Simulation summary

When HfPdCuIn (space group #216) (ε<sub>biax</sub> = +3% in the (110) plane) is calculated with SevenNet-l3i5 (machine-learned potential), the ΔE vs. the undeformed cell is 13.29 meV atom⁻¹ and the average in-plane stress (tensile positive) is 3.931 GPa. We ran r2SCAN+rVV10 on SnSb<sub>2</sub>S<sub>2</sub>Te<sub>2</sub> (space group #160) (under uniaxial strain of +1.6% in the [1-100] direction) and found that its ΔE vs. the undeformed cell is 1.096 meV atom⁻¹ and its tension-positive uniaxial stress is 0.645 GPa. When α-lead(II) oxide (+3% [001] uniaxial strain, lateral dimensions fixed) is calculated with r2SCAN+rVV10 (remark: doubtful: the pseudopotential, basis or grid may have caused an error), the ΔE vs. the undeformed cell is 0.554 meV atom⁻¹ and the tension-positive uniaxial stress is 0.617 GPa. We ran DFT (r2SCAN) on zinc-blende aluminum arsenide (space group #216) (under uniaxial strain of +3% in the [110] direction) and found that its ΔE vs. the undeformed cell is 7.182 meV atom⁻¹ and its tension-positive uniaxial stress is 3.310 GPa. When Ca<sub>2</sub>In<sub>2</sub>S<sub>5</sub> (space group #164) (ε<sub>biax</sub> = -0.8% in the (0001) plane) is calculated with DFT (LDA), the ΔE vs. the undeformed cell is 0.933 meV atom⁻¹ and the average in-plane stress (tensile positive) is -0.792 GPa. When tin monoxide (SnO) (space group #31) (+0.75% shear deformation between [100] and [010]) is calculated with r2SCAN+rVV10, the ΔE vs. the undeformed cell is 0.021 meV atom⁻¹ and the tangential stress is 0.049 GPa. We ran DFT (PBEsol) on In<sub>4</sub>Al<sub>2</sub>NSbAs<sub>4</sub> (space group #6) (under uniaxial strain of +1% in the [100] direction) and found that its ΔE vs. the undeformed cell is 0.607 meV atom⁻¹ and its tension-positive uniaxial stress is 0.786 GPa. We ran TPSS on In2BP3 (space group I-4m2) (+1.5% uniaxial strain along [001]) and found that its ΔE vs. the undeformed cell is 1.474 meV atom⁻¹ and its tension-positive uniaxial stress is 1.646 GPa. We ran DFT (PBEsol) on 2H-silicon (under uniaxial strain of -0.5% in the [0001] direction) and found that its ΔE vs. the undeformed cell is 0.328 meV atom⁻¹ and its tension-positive uniaxial stress is -1.000 GPa. When BaTa<sub>2</sub>As<sub>2</sub>O<sub>11</sub> (space group #166) (+2.4% biaxial (11-20) strain at constant perpendicular cell length) is calculated with DFT (r2SCAN), the ΔE vs. the undeformed cell is 9.634 meV atom⁻¹ and the average in-plane stress (tensile positive) is 3.893 GPa. We ran PET-OMAD-S (machine-learned potential) on Al<sub>4</sub>P<sub>2</sub>AsSb (space group #38) (ε<sub>biax</sub> = +0.75% in the (001) plane) and found that its ΔE vs. the undeformed cell is 0.787 meV atom⁻¹ and its average in-plane stress (tensile positive) is 0.734 GPa. We ran PET-OMat-S (machine-learned potential) on MgTe (space group Fm-3m) (+1.5% biaxial strain in the (001) plane) and found that its ΔE vs. the undeformed cell is 3.560 meV atom⁻¹ and its average in-plane stress (tensile positive) is 1.368 GPa. When In<sub>2</sub>Al<sub>2</sub>P<sub>3</sub>As (space group #160) (ε<sub>biax</sub> = +1.5% in the (0001) plane) is calculated with DFT (r2SCAN), the ΔE vs. the undeformed cell is 5.160 meV atom⁻¹ and the average in-plane stress (tensile positive) is 2.280 GPa. When KVOBr3Cl (space group P1) (+1.5% biaxial strain in the (001) plane, other dimensions held) is calculated with DFT (r2SCAN), the ΔE vs. the undeformed cell is 0.625 meV atom⁻¹ and the average in-plane stress (tensile positive) is 0.232 GPa. We ran rSCAN on rock-salt NaCl (space group Fm-3m) (+2.4% biaxial strain in the (110) plane, other dimensions held) and found that its ΔE vs. the undeformed cell is 2.496 meV atom⁻¹ and its average in-plane stress (tensile positive) is 1.162 GPa. We ran SevenNet-0+D3(BJ) (machine-learned potential) on In<sub>2</sub>Ga<sub>2</sub>S<sub>3</sub>Se (space group #8) (+3% biaxial (100) strain at constant perpendicular cell length) and found that its ΔE vs. the undeformed cell is 13.90 meV atom⁻¹ and its average in-plane stress (tensile positive) is 2.789 GPa. When Au<sub>6</sub>LiAg (space group #65) (under uniaxial strain of +0.75% in the [010] direction) is calculated with MACE-MPA-0 (machine-learned potential), the ΔE vs. the undeformed cell is 0.139 meV atom⁻¹ and the tension-positive uniaxial stress is 0.343 GPa. When 4H-zinc sulfide (under uniaxial strain of -1.2% in the [11-20] direction) is calculated with DFT (PBEsol), the ΔE vs. the undeformed cell is 0.831 meV atom⁻¹ and the tension-positive uniaxial stress is -1.157 GPa. When B<sub>3</sub>N<sub>2</sub>P (space group #119) (+1.5% biaxial (110) strain at constant perpendicular cell length) is calculated with PET-MAD-S 1.6 (machine-learned potential), the ΔE vs. the undeformed cell is 7.491 meV atom⁻¹ and the average in-plane stress (tensile positive) is 10.08 GPa. We ran PET-OMAD-S (machine-learned potential) on face-centered cubic iridium (-2.25% [111] uniaxial strain, lateral dimensions fixed) and found that its ΔE vs. the undeformed cell is 18.54 meV atom⁻¹ and its tension-positive uniaxial stress is -19.20 GPa. We ran DFT (r2SCAN) on InGaPAs (space group #25) (under uniaxial strain of -2.4% in the [001] direction) and found that its ΔE vs. the undeformed cell is 3.212 meV atom⁻¹ and its tension-positive uniaxial stress is -1.681 GPa. We ran SevenNet-l3i5 (machine-learned potential) on K2CdSnS4 (space group C2) (-0.8% uniaxial strain along [010]) and found that its ΔE vs. the undeformed cell is 0.054 meV atom⁻¹ and its tension-positive uniaxial stress is -0.071 GPa. When Zn<sub>2</sub>HgSe<sub>2</sub>Te (space group #8) (+2.25% shear deformation between [100] and [010]) is calculated with r2SCAN+D3(BJ), the ΔE vs. the undeformed cell is 0.829 meV atom⁻¹ and the tangential stress is 0.483 GPa. When BaBiO<sub>2</sub>I (space group #107) (+6.75% shear deformation between [100] and [001]) is calculated with DFT (r2SCAN), the ΔE vs. the undeformed cell is 4.843 meV atom⁻¹ and the tangential stress is 0.910 GPa.